First-principles data

Compound & Space group & Method & Result \\
\hline
Er2MoO6 & C2/c & r²SCAN shifted to the HSE06 gap & long-wavelength refractive index 2.14; clamped-ion dielectric permittivity ε(∞) 4.59; n at 589 nm 2.21; long-wavelength birefringence 0.107; optical anisotropy Δn (589 nm) 0.122; Abbe no. 24 \\
BaIn4Se7 & No. 31 & r²SCAN+rVV10 shifted to the HSE06 gap & long-wavelength refractive index 2.58; clamped-ion dielectric permittivity ε(∞) 6.68; n at 589 nm 2.91; long-wavelength birefringence 0.193; optical anisotropy Δn (589 nm) 0.288; energy at which direct absorption first reaches 1 per micrometre 2.24 eV \\
potassium arsenite (KAsO2) & No. 57 & r²SCAN shifted to the HSE06 gap & long-wavelength refractive index 1.76; clamped-ion dielectric permittivity ε(∞) 3.09; n at 589 nm 1.79; long-wavelength birefringence 0.119; optical anisotropy Δn (589 nm) 0.134; Abbe no. 31 \\
Na2BeSiS4 & I-4 & r²SCAN shifted to the HSE06 gap & long-wavelength refractive index 2.07; clamped-ion dielectric permittivity ε(∞) 4.27; n at 589 nm 2.13; long-wavelength birefringence 0.042; optical anisotropy Δn (589 nm) 0.044; Abbe no. 25 \\
Rb3Li2PuBr9 & No. 164 & r²SCAN+rVV10 shifted to the HSE06 gap & long-wavelength refractive index 1.86; clamped-ion dielectric permittivity ε(∞) 3.45; n at 589 nm 2.00; long-wavelength birefringence 0.054; optical anisotropy Δn (589 nm) 0.158; energy at which direct absorption first reaches 1 per micrometre 1.86 eV \\
NaSr2InCl6 & No. 146 & r²SCAN+rVV10 shifted to the HSE06 gap & long-wavelength refractive index 1.73; clamped-ion dielectric permittivity ε(∞) 2.99; n at 589 nm 1.77; long-wavelength birefringence 0.015; optical anisotropy Δn (589 nm) 0.013; Abbe no. 25 \\
Ru4H3BC12O12 & No. 8 & r²SCAN+rVV10 shifted to the HSE06 gap & long-wavelength refractive index 2.05; clamped-ion dielectric permittivity ε(∞) 4.21; n at 589 nm 2.15; long-wavelength birefringence 0.158; optical anisotropy Δn (589 nm) 0.228; Abbe no. 13 \\
MgHg3Te4 & No. 215 & r²SCAN shifted to the HSE06 gap+SOC & long-wavelength refractive index 3.38; clamped-ion dielectric permittivity ε(∞) 11.4; n at 589 nm 3.74; energy at which direct absorption first reaches 1 per micrometre 0.52 eV; computed excess of the optical onset over the energy gap 0.00 eV; energy at which direct absorption first reaches 10 per micrometre 1.92 eV \\
GaAtCl & C2/m & r²SCAN+rVV10 shifted to the HSE06 gap & long-wavelength refractive index 2.20; clamped-ion dielectric permittivity ε(∞) 4.82; n at 589 nm 2.36; long-wavelength birefringence 0.343; optical anisotropy Δn (589 nm) 0.462; energy at which direct absorption first reaches 1 per micrometre 2.50 eV \\
vanadium oxydifluoride (VOF2) & No. 1 & r²SCAN+U shifted to the HSE06 gap & long-wavelength refractive index 1.83; clamped-ion dielectric permittivity ε(∞) 3.35; n at 589 nm 1.88; long-wavelength birefringence 0.433; optical anisotropy Δn (589 nm) 0.483; Abbe no. 20 \\
Ba5Dy8Zn4O21 & No. 87 & r²SCAN shifted to the HSE06 gap & long-wavelength refractive index 1.98; clamped-ion dielectric permittivity ε(∞) 3.93; n at 589 nm 2.02; long-wavelength birefringence 0.011; optical anisotropy Δn (589 nm) 0.011; Abbe no. 42 \\
C7H12AgBrN2O7S & No. 2 & r²SCAN+rVV10 shifted to the HSE06 gap & long-wavelength refractive index 1.72; clamped-ion dielectric permittivity ε(∞) 2.98; n at 589 nm 1.76; long-wavelength birefringence 0.268; optical anisotropy Δn (589 nm) 0.298; Abbe no. 26 \\
La2NiAlO6 & C2/m & r²SCAN+U shifted to the HSE06 gap & long-wavelength refractive index 2.30; clamped-ion dielectric permittivity ε(∞) 5.27; n at 589 nm 2.56; long-wavelength birefringence 0.289; optical anisotropy Δn (589 nm) 0.342; energy at which direct absorption first reaches 1 per micrometre 2.24 eV \\
LiEu2(CN2)Br3 & No. 227 & r²SCAN shifted to the HSE06 gap & long-wavelength refractive index 1.92; clamped-ion dielectric permittivity ε(∞) 3.68; n at 589 nm 1.98; Abbe no. 18; energy at which direct absorption first reaches 1 per micrometre 3.15 eV; computed excess of the optical onset over the energy gap 0.05 eV \\
Bi3SbS6 & P21/m & r²SCAN+rVV10 shifted to the HSE06 gap & long-wavelength refractive index 3.41; clamped-ion dielectric permittivity ε(∞) 11.6; n at 589 nm 4.24; long-wavelength birefringence 0.312; optical anisotropy Δn (589 nm) 0.920; energy at which direct absorption first reaches 1 per micrometre 1.74 eV \\
Ca2PbMgTe4 & No. 10 & r²SCAN+rVV10 shifted to the HSE06 gap & long-wavelength refractive index 2.86; clamped-ion dielectric permittivity ε(∞) 8.19; n at 589 nm 3.21; long-wavelength birefringence 0.059; optical anisotropy Δn (589 nm) 0.108; energy at which direct absorption first reaches 1 per micrometre 2.79 eV \\